We ran r²SCAN+rVV10 on GeC [No. 156] and found that its mean atomic volume is 12.7 Å3/atom. We ran PBEsol+SOC on RuCoSi [No. 129] (+3% biaxial strain in the (001) plane) and found that its magnetic moment per atom is 0.32 μB/atom. We ran r2SCAN meta-GGA on ordered NaAlSe0.5S1.5 [No. 5] and found that its E_form is -1.38 eV/atom. We ran r2SCAN meta-GGA on Fe6Cu3PdNi2 [P4/mmm] (-0.75% biaxial strain in the (001) plane) and found that its magnetic moment per atom is 1.59 μB/atom. We ran PBEsol+SOC on B2 RuAl [No. 221] (+1.6% biaxial strain in the (110) plane) and found that its DOS near E_F (about ±0.2 eV) is 0.796 states/eV per atom and its mean Fermi speed is 5.447 10⁵ m/s. We ran HSE06 hybrid DFT on RuGaCl6 [No. 148] (+3% biaxial strain in the (0001) plane) and found that its max. atomic spin moment m_s is 0.812 Bohr magnetons, its energy relative to the unstrained structure is 6.773 meV per atom and its mean in-plane stress σ_∥ (positive = tensile) is 1.611 GPa. We ran DFT (PBEsol) on Mg2AsP7 [P1] and found that its mean atomic volume is 19.8 Å3/atom. When NiMnSb2O8 [Cmmm] is calculated with DFT-LDA, the magnetic moment per atom is 0.41 μB/atom. When ZrTaNbMoS8 [Pmm2] is calculated with DFT (PBEsol) (remark: doubtful: a missing or small moment may come from starting with too little spin, or none), the magnetic moment per atom is 0.00 μB/atom. We ran DFT (PBEsol) on C3H12AlN [R3m] (on the lattice of C3H12GaN) and found that its effective mass of electrons is 1.66 m_0. When Hf3Ti3CoSeS [No. 174] is calculated with MACE-MPA-0 (machine-learned potential), the E_form is -0.70 eV/atom. When Al3Sc2In2N7 [No. 139] (+1.5% biaxial strain in the (001) plane, other dimensions held) is calculated with DFT-LDA, the calculated bandgap is 0.61 eV. We ran WC on AlB2 [No. 191] (+3% uniaxial strain along [11-20]) and found that its calculated bandgap is 0.00 eV. When Cs2TiWN4 [I-4] is calculated with MS-PBEl (remark: doubtful), the effective mass of electrons is 0.39 m_0. When C6H6N2O4Se [Cc] (on the lattice of C6H6N2O4S) is calculated with rVV10, the calculated bandgap is 2.44 eV. When La3IrNi2Pb3 [No. 189] is calculated with r2SCAN meta-GGA, the unit-cell parameter a is 7.617 Å, the c is 4.220 Å, the density is 10.55 g/cc, the average nearest-neighbor distance is 2.951 Å, the shortest Ir–neighbor distance in the first coordination shell is 2.887 Å and the distance from iridium to the furthest atom in its first coordination sphere is 3.114 Å.